DFT results

wurtzite-phase AlN(0001) layer between two platinum (111) contacts held at the same potential, 8 cation planes thick, fcc Pt strained to fit the film, abrupt single-domain model, with 1 N added for each outermost cation at its top interface, polarized away from the top interface by r2SCAN+rVV10 (remark: not checked against measurements; an electrode reconstructed; an electrode reconstructed in the reference capacitor; includes any change in the interface's reconstruction) => uncorrected E<sub>form</sub> relative to the stoichiometric interface, with the nitrogen chemical potential set by N<sub>2</sub> at 0 K 1.49 eV per N added